Simulation summary

| Compound | System | Theory | Remark | Result |
|---|---|---|---|---|
| the reaction ZrCp2Cl* → ZrCpCl* + (Cp)* on Al-terminated D023-ZrAl3(110) | - | rev-vdW-DF2 | the barrier may be far too high, as the path may not begin at the reactant's lowest pose | d(Zr–C) at the transition state for the bond being cleaved 3.18 Å; transition-state imaginary-mode wavenumber with immobile slab atoms, sign dropped 45 cm⁻¹; net atomic Bader charges summed over the adsorbate in the transition state -0.62 e; ZPE difference between transition state and initial state -0.08 eV |
| a-In-Ga-O (cation ratio In:Ga = 1:5) | O atom (bonded to 3 Ga; 2.51 Å from the defect) at interstitial H (charge -1; as H on metal; nearest metals Ga at 1.6 Å, Ga at 1.7 Å, Ga at 2.7 Å, Ga at 3.1 Å and Ga at 3.1 Å) | LAK on r2SCAN geometries | such values missed their lab check; a learned potential made the glass; usually not the lowest form at this charge | ¹⁷O quadrupole coupling constant (C_Q) 5.02 MHz |
| a-In-Ga-O (cation ratio In:Ga = 3:1) | In atom (bonded to 5 O at 2.02 to 2.27 Å), defect-free, melt-quenched sample 5 | HSE06 on r2SCAN geometries | such values missed their lab check, which had only other elements; a learned potential made the glass | ¹¹⁵In nuclear quadrupole coupling constant (C_Q) -156 MHz |
| amorphous Si3N4 surface terminated with 4.3 NH2 and 4.3 NH groups per nm² | band of the N-H stretch of weakly hydrogen-bonded NH bonded to Hf and two Si (one mode per cell) at the reacting site after the step N-H* + Hf(NMe2)4 → N-Hf(NMe2)3* + HNMe2, 1.2 nm² per periodic cell | rev-vdW-DF2 | one small patch, and a learned potential made the glass; the product may have lower forms | average length of the stretching bonds 1.039 Å |